Computed values

crystal & symmetry & system & functional & remark & result \\
\hline
HfZrSi2 & P21/c & - & r2SCAN & - & density of states within about 0.4 eV of the Fermi level 0.261 states/eV per atom \\
Co8 Ta1 Ti2 W1 & R3m & +2% biaxial strain parallel to (0001) & PBE & - & magnetic moment 0.26 μB per atom \\
Co2 Ta1 Ti1 & P4/mmm & [001], [110] shear strain component = +2.4% & PBEsol & - & mean distance to the nearest neighbour 2.568 Å; shortest distance from Co to its first shell of neighbours 2.568 Å; longest distance from Co to its first shell of neighbours 2.609 Å \\
Ag1 I2 K1 & P-3m1 & - & r2SCAN & - & formation energy -1.06 eV per atom \\
C2 Si1 Zr1 & P3m1 & ordering with P3m1 symmetry, 38% of pairs unlike & PBE & - & volume 13.4 Å³ per atom \\
ordered Hf0.25Ti0.75O2 & C2/m & [001], [010] shear strain component = +2.4% & GLLB-SC & doubtful & electron effective mass 1.23 electron masses \\
Ge2 Mg1 O6 Zn1 & R3 & - & PBEsol & - & theoretical band gap 2.94 eV \\
Cd2 Hg1 S2 Se1 & P3m1 & - & Stillinger-Weber (force field) & - & elastic constant C44 28.66 GPa \\
Co1 Ru1 Si4 & R-3m & - & SCAN & - & density of states within about 0.2 eV of the Fermi level 0.328 states/eV per atom \\
F2 Ge1 N2 Si1 & Cmmm & at p = 4.5 GPa & HSE06@PBE & - & theoretical smallest direct gap 3.015 eV \\
Al1 Ni3 Zn2 & P4/mmm & uniaxial [110] strain of -2.4% & PET-OMAD-S (machine-learned potential) & - & energy relative to the unstrained cell 2.593 meV/atom; uniaxial stress, positive in tension -3.266 GPa \\
La4 Mn1 O1 S6 & P63mc & - & PBE & not the ground state & magnetic moment 0.42 μB per atom \\